B2GP-PLYP-D3(BJ)//ωB97X-D3(BJ) gives the gas-phase dissociative ionization e⁻ + MoEtCl → MoEt⁺ (rearranged) + Cl + 2 e⁻ (remark: not checked against measurements) a thermodynamic threshold energy at 0 K of 11.04 eV.
PBEsol on r2SCAN geometries gives vacancy-assisted molybdenum migration in RuTi in Pm-3m (substitutional on the Ti site, paired with V_Ti) (remark: not checked against measurements; activation energies built on it missed their lab check) a migration barrier in all three dimensions of 3.26 eV and a maximum saddle-point energy of the dopant-moving jumps, with the lowest dopant–vacancy pair as zero of 3.26 eV.
rev-vdW-DF2 gives Al(N(CH₃)₂)3I adsorbed on the Al-terminated Al₃Ti(110) surface a nearest-neighbor distance from adsorbate Al to surface Al of 3.11 Å, a nearest-neighbour N_ads–Al_surf distance of 2.06 Å, a longest intra-adsorbate Al-N bond length of 2.03 Å, a longest intra-adsorbate C-N bond length of 1.50 Å and an aluminum–iodine bond length in the adsorbate of 2.62 Å.
r2SCAN + transition-state theory with r2SCAN vibrations gives the V_Ru defect in Ru₂Si in Pnma (remark: this method missed its lab check on diffusion in compounds) a log10 Dd ∥ a (defect diffusivity in cm²/s, T = 300 °C) of -17.0.